compound	symmetry	theory	remark	result
ordered W<sub>0.25</sub>Mo<sub>0.75</sub>SeS	P3m1, #156	HSE06 + spin-orbit coupling	-	undoped carriers of each sign (600 K) 1.1e+16 per cm³; undoped carriers of each sign (900 K) 3.7e+17 per cm³
Ag2MgSiTe4	I-42m	r²SCAN + spin-orbit coupling	The undoped crystal's own electrons and holes change the coefficient by 10 μV/K or more up to 10¹⁸ per cm³ at 900 K, and the second set's often at heavier doping and lower temperature too. Those values hang on the gap, and on giving electrons and holes the same relaxation time. r2SCAN usually makes a gap too narrow. HSE06 gives these bands a gap of 1.22 eV	undoped carriers of each sign (600 K) 5.9e+15 per cm³; undoped carriers of each sign (900 K) 2.8e+17 per cm³
PbNb<sub>3</sub>S<sub>6</sub>	P6<sub>3</sub>/mcm, #193	HSE06 + spin-orbit coupling	-	undoped carriers of each sign (300 K) 2.8e+21 per cm³; undoped carriers of each sign (600 K) 2.8e+21 per cm³; undoped carriers of each sign (900 K) 2.8e+21 per cm³
BeZnGe2As4	I-42m	r²SCAN + spin-orbit coupling	The undoped crystal's own electrons and holes change the coefficient by 10 μV/K or more up to 10¹⁹ per cm³ at 300 K, up to 10²⁰ at 600 K and up to 10²⁰ at 900 K, and the second set's often at heavier doping and lower temperature too. Those values, of which some even have their sign reversed, hang on the gap, and on giving electrons and holes the same relaxation time. r2SCAN can close a real gap. HSE06 gives these bands a gap of 0.37 eV	undoped carriers of each sign (300 K) 2.2e+18 per cm³; undoped carriers of each sign (600 K) 9e+18 per cm³; undoped carriers of each sign (900 K) 2.1e+19 per cm³
Y3SbO3	C2/m	HSE06 + spin-orbit coupling	-	undoped carriers of each sign (600 K) 3.3e+16 per cm³; undoped carriers of each sign (900 K) 1.1e+18 per cm³
ScNbNi<sub>2</sub>Sn<sub>2</sub>	R3m, #160	r²SCAN + spin-orbit coupling	The undoped crystal's own electrons and holes change the coefficient by 10 μV/K or more up to 10¹⁹ per cm³ at 600 K and up to 10²⁰ at 900 K, and the second set's often at heavier doping and lower temperature too. Those values, of which some even have their sign reversed, hang on the gap, and on giving electrons and holes the same relaxation time. HSE06 gives these bands a gap of 0.60 eV	undoped carriers of each sign (300 K) 5.2e+15 per cm³; undoped carriers of each sign (600 K) 2.2e+18 per cm³; undoped carriers of each sign (900 K) 2.2e+19 per cm³
Cu3PSe4	I-42m	r²SCAN + spin-orbit coupling	The undoped crystal's own electrons and holes change the coefficient by 10 μV/K or more up to 10¹⁸ per cm³ at 300 K, up to 10¹⁹ at 600 K and up to 10²⁰ at 900 K, and the second set's often at heavier doping and lower temperature too. Those values, of which some even have their sign reversed, hang on the gap, and on giving electrons and holes the same relaxation time. r2SCAN usually makes a gap too narrow. HSE06 gives these bands a gap of 0.89 eV	undoped carriers of each sign (300 K) 1.7e+17 per cm³; undoped carriers of each sign (600 K) 6.4e+18 per cm³; undoped carriers of each sign (900 K) 3.2e+19 per cm³
Ag<sub>2</sub>AuAsS<sub>4</sub>	I-4, #82	r²SCAN + spin-orbit coupling	The undoped crystal's own electrons and holes change the coefficient by 10 μV/K or more up to 10¹⁸ per cm³ at 300 K, up to 10¹⁹ at 600 K and up to 10²⁰ at 900 K, and the second set's often at heavier doping and lower temperature too. Those values, of which some even have their sign reversed, hang on the gap, and on giving electrons and holes the same relaxation time. r2SCAN usually makes a gap too narrow. HSE06 gives these bands a gap of 0.83 eV	undoped carriers of each sign (300 K) 1e+17 per cm³; undoped carriers of each sign (600 K) 2.8e+18 per cm³; undoped carriers of each sign (900 K) 1.3e+19 per cm³
Bi<sub>8</sub>Te<sub>9</sub>	R-3m, #166	r²SCAN + spin-orbit coupling	The undoped crystal's own electrons and holes change the coefficient by 10 μV/K or more up to 10²⁰ per cm³ at 300 K, up to 10²⁰ at 600 K and up to 10²⁰ at 900 K, and the second set's often at heavier doping and lower temperature too. Those values, of which some even have their sign reversed, hang on the overlap, and on giving electrons and holes the same relaxation time. r2SCAN can close a real gap. HSE06 gives these bands no gap	undoped carriers of each sign (300 K) 4.3e+19 per cm³; undoped carriers of each sign (600 K) 7.6e+19 per cm³; undoped carriers of each sign (900 K) 1.2e+20 per cm³
As<sub>2</sub>TeSe<sub>2</sub>	C2/m, #12	HSE06 + spin-orbit coupling	-	undoped carriers of each sign (600 K) 8e+15 per cm³; undoped carriers of each sign (900 K) 3.4e+17 per cm³
CuTaO<sub>3</sub>	R-3, #148	r²SCAN + spin-orbit coupling	The undoped crystal's own electrons and holes change the coefficient by 10 μV/K or more up to 10¹⁸ per cm³ at 900 K, and the second set's often at heavier doping and lower temperature too. Those values hang on the gap, and on giving electrons and holes the same relaxation time. r2SCAN usually makes a gap too narrow. HSE06 gives these bands a gap of 2.93 eV; The holes are so heavy that they may hop rather than move in bands, which the calculation assumes	undoped carriers of each sign (900 K) 1.8e+17 per cm³
Li3DySb2	P-3m1	r²SCAN + spin-orbit coupling	The undoped crystal's own electrons and holes change the coefficient by 10 μV/K or more up to 10¹⁹ per cm³ at 300 K, up to 10²⁰ at 600 K and up to 10²⁰ at 900 K, and the second set's often at heavier doping and lower temperature too. Those values, of which some even have their sign reversed, hang on the overlap, and on giving electrons and holes the same relaxation time. r2SCAN can close a real gap. In the DFT code and without spin-orbit coupling, HSE06 gives these bands a gap of 0.12 eV	undoped carriers of each sign (300 K) 2.3e+19 per cm³; undoped carriers of each sign (600 K) 4.1e+19 per cm³; undoped carriers of each sign (900 K) 6.9e+19 per cm³